Computed values

Co$_{4}$Ir$_{2}$V$_{3}$Ta (No. 31)
functional: r2SCAN
remark: doubtful: the cells may differ in a second way, such as a distortion that only some of them made, so their differences needn't come from the stated change
relative energy E$_{rel}$ (reference: Amm2 ordering): -14.03 meV per atom

CoFeB$_{2}$ (No. 11), P21/m ordered phase, 40% dissimilar pairs
functional: RPA@PBEsol
remark: doubtful: it includes the strain energy of another functional's geometry
relative energy E$_{rel}$ (reference: Amm2 ordering): 21.62 meV per atom

Mo$_{2}$Nb$_{4}$Si$_{3}$Ge (No. 71)
functional: HSE06
remark: doubtful: it includes the strain energy of another functional's geometry
relative energy E$_{rel}$ (reference: Amm2 ordering): -0.690 meV per atom

Ga$_{2}$ZnRh$_{2}$La$_{3}$ (No. 8)
functional: HSE06
remark: doubtful: it includes the strain energy of another functional's geometry
relative energy E$_{rel}$ (reference: Amm2 ordering): 0.305 meV per atom

Mg$_{6}$Ba$_{2}$Si$_{2}$Ge (No. 8)
functional: HSE06
remark: doubtful: it includes the strain energy of another functional's geometry
relative energy E$_{rel}$ (reference: Amm2 ordering): 0.015 meV per atom

Al$_{3}$GaP$_{2}$As$_{2}$ (No. 35)
functional: SevenNet-l3i5 (machine-learned potential)
relative energy E$_{rel}$ (reference: Amm2 ordering): 0.932 meV per atom

HgAg$_{2}$Yb$_{3}$Ge$_{3}$ (No. 46)
functional: HSE06
remark: doubtful: it includes the strain energy of another functional's geometry
relative energy E$_{rel}$ (reference: Amm2 ordering): 3.283 meV per atom

Fe$_{2}$Ti$_{2}$Zr$_{2}$As$_{3}$ (No. 44)
functional: SevenNet-l3i5 (machine-learned potential)
remark: doubtful: it relaxed to a cell whose proportions differ from the given one's by over 8%
relative energy E$_{rel}$ (reference: Amm2 ordering): 17.54 meV per atom

SnPbTe$_{2}$ (No. 1)
functional: r2SCAN+rVV10
remark: doubtful: it includes the strain energy of another functional's geometry
relative energy E$_{rel}$ (reference: Amm2 ordering): 0.258 meV per atom

Au$_{2}$VNb$_{3}$ (No. 12)
functional: MS-B86bl
remark: doubtful: it includes the strain energy of another functional's geometry
relative energy E$_{rel}$ (reference: Amm2 ordering): 1.508 meV per atom

GaRuFe (No. 8)
functional: optPBE-vdW
remark: not the ground state; doubtful: it includes the strain energy of another functional's geometry
relative energy E$_{rel}$ (reference: Amm2 ordering): -29.80 meV per atom

Ta3NbRu2 (P1)
functional: HSE06
remark: doubtful: it includes the strain energy of another functional's geometry
relative energy E$_{rel}$ (reference: Amm2 ordering): 2.627 meV per atom

W$_{2}$Nb$_{4}$Si$_{3}$Ge (No. 8)
functional: HSE06
remark: doubtful: it includes the strain energy of another functional's geometry
relative energy E$_{rel}$ (reference: Amm2 ordering): 1.153 meV per atom

NiCoFe$_{2}$B$_{4}$ (No. 6), Pm atomic arrangement
functional: TM
remark: doubtful: it includes the strain energy of another functional's geometry
relative energy E$_{rel}$ (reference: Amm2 ordering): -4.055 meV per atom

Ga$_{2}$InBP$_{4}$ (No. 6)
functional: r2SCAN
relative energy E$_{rel}$ (reference: Amm2 ordering): -23.34 meV per atom

HfSi3C4 (P-43m), Imm2 order with 50% unlike pairs
functional: RPA@r2SCAN
relative energy E$_{rel}$ (reference: Amm2 ordering): -0.317 meV per atom